Computed values

Calculations on RhAgF₄ (P2₁/c) with r²SCAN yield a theoretical E_g^dir of 1.03 eV.
With r²SCAN, we obtain for Rh₂GeBi (P2₁/c) a heat of formation of -0.40 eV per atom.
Calculations on an isolated Sn atom in bulk Cu subjected to +0.7 GPa at 425 °C with PBEsol barriers and modes in the five-frequency model (remark: positive pressure is hydrostatic tension) yield a decimal logarithm of the solute diffusion coefficient in square centimetres per second of -14.63.
Calculations on ordered AgTe₀.₅S₁.₅ (Cc) with HSE yield a theoretical E_g of 2.27 eV.
With VASP (PBE), we obtain for 1e15 cm⁻³ doped Al₃InAs₄ of thickness 1.1 µm a reverse bias at breakdown of 45.4 V, a log10 of the tunneling current at the breakdown voltage of -11.9 A/cm² and a field at which the hole ionization coefficient β equals 10⁴ cm⁻¹ of 0.480 MV/cm.
With r²SCAN, we obtain for a Zr₂Hf(2 0 1) slab (C2/m) a surface energy per unit area of 1.88 J m⁻².
Calculations on CsBa4Au5 (Cmcm) with GGA-PBE yield a theoretical E_g of 0.00 eV.
With PET-MAD, on structures that it relaxed and DFT didn't, we obtain for a ZnRhTh(2 1 0) slab (Pnma) (remark: on (210), nearest to Rh and Th) a dissociative adsorption energy of CH₄ with fragments on neighboring sites, relaxed and evaluated with a machine-learned potential of 0.08 eV.
With r²SCAN, we obtain for AlCa₆SbO₂ (Fm3̄m) a mean atomic volume of 22.2 Å³/atom.
With r²SCAN, we obtain for CrIn₂GeO₈ (Amm2) a density ρ of 5.03 g cm⁻³ and a cohesive energy of 4.66 eV per atom.
Calculations on Ga-doped Si (8×10¹⁵ cm⁻³) at +0.35% strain with effective-mass theory with HSE06 parameters and dopant level, in ionisation statistics yield a carrier freeze-out temperature of 110 K.
With r²SCAN, we obtain for Ti5SiSb2 (I4/mcm) a heat of formation of -0.70 eV per atom.
Calculations on YPd4Al8 (I4/mmm) with r²SCAN yield a mean atomic volume of 16.0 Å³/atom.
Calculations on the HO–Si(O)(O)–Si–SH surface dimer under +0.5% strain with VASP (PBE, half hole) yield a shift of the oxygen 1s core level of 0.58 eV, a ΔE_B(Si 2p) of the left atom of 2.68 eV and a right-atom Si 2p core level shift of 0.75 eV.
With r²SCAN, we obtain for a PdCuO₂(1 0 0) slab (Pmmm) a surface energy per unit area of 1.02 J m⁻².
With HSE (32% exact exchange), we obtain for the Ge center in Al₃₅Ga₁₀In₃N₄₈ an energy above the composition-weighted average of the unstrained binaries of 43 meV per cation.